Simulation summary

| formula | space group | system | theory | result |
|---|---|---|---|---|
| CaBi2O6 | P-31m | - | r2SCAN meta-GGA | lowest Γ-point phonon frequency excluding acoustic modes (imaginary reported as negative) 74.29 cm⁻¹; isotropic average of the lattice thermal conductivity tensor at 300 K 6.623 W/mK; lattice contribution to the thermal conductivity normal to the c axis at 300 K 8.086 W/mK; lattice thermal conductivity in the c direction at 300 K 3.697 W/mK; average lattice thermal conductivity of the isotopically pure crystal at 300 K 6.648 W/mK |
| LaAuOS | Cmme | - | r2SCAN meta-GGA | lowest Γ-point phonon frequency excluding acoustic modes (imaginary reported as negative) 40.84 cm⁻¹; isotropic average of the lattice thermal conductivity tensor at 300 K 4.083 W/mK; average lattice thermal conductivity of the isotopically pure crystal at 300 K 4.087 W/mK |
| TiSe | P6_3/mmc | - | r2SCAN meta-GGA | lowest Γ-point phonon frequency excluding acoustic modes (imaginary reported as negative) 170.3 cm⁻¹ |
| Sc2Te | I4/mmm | - | HISS | lowest Γ-point phonon frequency excluding acoustic modes (imaginary reported as negative) 92.38 cm⁻¹ |
| YSeCl | F-43m | - | vdW-DF-C09 | lowest Γ-point phonon frequency excluding acoustic modes (imaginary reported as negative) 147.9 cm⁻¹ |
| SrCuGe3 | I4mm | same cell size and shape as SrPtGe3 | HISS | lowest Γ-point phonon frequency excluding acoustic modes (imaginary reported as negative) 93.98 cm⁻¹ |
| TaNbRu4Pt2 | I4/mmm | - | GGA-PBEsol | lowest Γ-point phonon frequency excluding acoustic modes (imaginary reported as negative) 86.39 cm⁻¹ |
| MgY2Te4 | R-3m | same cell size and shape as MgBi2Te4 | rVV10 | lowest Γ-point phonon frequency excluding acoustic modes (imaginary reported as negative) 30.26 cm⁻¹ |